DFT results

## CuInSb in F-43m
DFT-r2SCAN results
density: 7.490 g/cm³
mean distance to the nearest neighbour: 2.785 Å
lattice constant a: 6.432 Å
mean distance from the Cu site to its 8 nearest neighbours: 2.785 Å

## FeBe<sub>5</sub> in F-43m, +3% uniaxial strain parallel to [001]
DFT-HSE06 results
net moment: 0.39 μB per atom